Simulation summary

LiY7Cu16O32 (space group P2, monoclinic) | B3LYP | crystallographic density D_x 5.74 g/cm^3 | signed distance to the hull of all other phases (positive above) 36 meV per atom
Ca2Zr3O8(001) surface (space group C2/m, monoclinic) | r²SCAN (remark: on (001), next to Ca, O and Zr) | r2SCAN H2(g) dissociative chemisorption barrier 0.79 eV | r2SCAN E_act for H2_ads dissociation 0.89 eV | r2SCAN transition-state energy for H2 dissociation 0.79 eV | r²SCAN co-adsorption energy of adjacent H2 fragments 0.39 eV
Mg3HfBe2B26 (space group P-1, triclinic) | r2SCAN+rVV10 | shear modulus of elasticity 179 GPa | Young's modulus 408 GPa
CsRu2Si2(001) surface (space group I4/mmm, tetragonal), terminated at a different atomic plane | r²SCAN | surface formation energy 0.5 J m⁻²
Rb3LaIrO6 (space group C2, monoclinic) | r²SCAN | volume per atom 18 A^3/atom
lithium bismuthate (LiBiO3) (space group Pccn, orthorhombic) | r²SCAN | clamped-ion permittivity ε_∞ computed with the r2SCAN functional 5.57
NaAlTe2 (space group I4/mcm), (100) surface | r2SCAN+rVV10 | surface formation energy 0.3 J m⁻²
RaNi2P4 (space group Immm), (110) surface, no spin | r²SCAN | vacuum work function 2.7 eV
PdAu2 (space group Immm, orthorhombic) | r²SCAN | crystallographic density D_x 16.69 g/cm^3 | signed distance to the hull of all other phases (positive above) 4 meV per atom | cohesive energy (E_coh) 3.75 eV/atom | density of states at the Fermi energy 0.30 per eV per atom
InSb2Se (space group P-1, triclinic) | G0W0@r2SCAN (with r2SCAN's spin-orbit coupling added) | calculated E_g^dir (G0W0+SOC) 1.15 eV | calculated E_g,dir − E_g (G0W0+SOC) 0.19 eV
LiRh2O4 (space group Fd-3m) | r²SCAN | maximum local magnetic moment 0.28 μB | magnetic polarization J 0.15 T | abs(P(E_F)) 96 % | energy gain of the FM state over the most stable alternative spin configuration 10.4 meV per magnetic atom
In7Te8I5 (space group P1) | HSE | calculated E_g^dir 1.83 eV | calculated band-gap energy (incl. SOC) 1.60 eV
TiAuB (space group P-3m1) | r²SCAN | volume per atom 13 A^3/atom
chalcopyrite AgGaS2 (space group I-42d), Zn on Ga's site | the study of a defect (r2SCAN+rVV10, against HSE06's band edges) | E_form (mid-gap Fermi level, growth conditions favoring the defect) 0.11 eV
RbCu2VS4(010) surface (space group Ama2, orthorhombic) | r²SCAN | ionisation energy 4.3 eV
FeSn4 (space group P4/mmm, tetragonal) | r²SCAN | shear modulus of elasticity 37 GPa | Young's modulus 92 GPa